First-principles data

PBEsol predicts that a neutral As antisite on the In site (As_In) (site 4 of 5) in In₅AlAs₆ (C2, No. 5) (36-atom simulation cell, with respect to the elemental phases) has an E_form of 1.59 eV.
PBEsol gives GdScGe(001) surface (I4/mmm, No. 139) (15.5 Å thick film) a mean density of states in a window of roughly ±0.2 eV centred on EF of 1.257 states/eV per atom, a spin polarization P close to the Fermi level of -21.03 % and a largest local magnetic moment (spin contribution) of 7.305 μ_B.
r2SCAN predicts that a neutral missing F atom (v_F) in BaPbF₆ (R-3m, No. 166) (24 atoms/cell) has a net μ_spin per cell of 1 μ_B and a largest local magnetic moment (spin contribution) of 0.170 μ_B.
SevenNet-0 (machine-learned potential) predicts that Mn replacing Ti (Mn_Ti) (next to 4 Bi and 8 Ti) in Ti₇Bi (I4/mmm, No. 139) (1-in-28 replacement) has a ΔE_sub of 0.85 eV.
r2SCAN+rVV10 predicts that Rb₂MnHgCl₆(100) surface (Fm-3m, No. 225) (10.8 Å thick film) (remark: not the ground state) has a largest local magnetic moment (spin contribution) of 4.478 μ_B.
rVV10 gives TaNb3S8 (R-3m) a mean density of states in a window of roughly ±0.4 eV centred on EF of 0.540 states/eV per atom, a shear modulus (VRH average) of 20.33 GPa, an isotropic Young's modulus in the Voigt–Reuss–Hill (VRH) scheme of 53.23 GPa, a c11 of 142.7 GPa, a c12 of 35.45 GPa and a c13 of 14.43 GPa.
LDA predicts that the neutral Se self-interstitial (Seᵢ) in ScZrPSe (R3m, No. 160) (52-atom simulation cell, with respect to the elemental phases) (remark: doubtful: it includes the strain energy of another functional's geometry) has an E_form of 2.13 eV.
PBEsol gives AgCl (R3m, No. 160) an E_form of -0.41 eV per atom. As measured, AgCl (cerargyrite, Fm-3m) has a formation enthalpy of -127.07 kJ/mol (298 K).
r2SCAN gives a neutral Cd antisite on the Cu site (Cd_Cu) in Cu₂CdGeS₂Te₂ (Fmm2, No. 42) (32-atom simulation cell, with respect to the elemental phases) an E_form of 0.25 eV.
HSE06 predicts that a neutral missing Rh atom (v_Rh) (site 1 of 2) in MgRh₂BiO₆ (R3, No. 146) (40 atoms/cell) (remark: doubtful: the average over energy may be far from the value at the Fermi level itself, and can even change the other way) has a mean density of states in a window of roughly ±0.4 eV centred on EF of 0.105 states/eV per atom.
r2SCAN predicts that Ti2Pt3Zn2 (R-3m) has a mean density of states in a window of roughly ±0.2 eV centred on EF of 0.508 states/eV per atom.
r2SCAN predicts that CsMnBiCl₆(11-20) surface (P312, No. 149) (3.4 Å thick film) has a calculated bandgap of 2.24 eV.